crystal & system & functional & remark & net spin on all the F atoms [electrons] & net spin on all the Mg atoms [electrons] & net spin on all the O atoms [electrons] & net spin on all the Zr atoms [electrons] \\
\hline
baddeleyite (ZrO$_{2}$) & F substituting for O next to Mg substituting for Zr, 0 charge state, spin-1/2, at the O site with 3 Zr neighbors at an average distance of 2.09 Å, near-C1 symmetry & PBEsol on HSE06 geometries & this charge is never the stable one & 0.00 & 0.00 & 1.04 & -0.04 \\